r²SCAN run on FeTaGe in F-43m finished: net magnetization = 0.3 Bohr magnetons per atom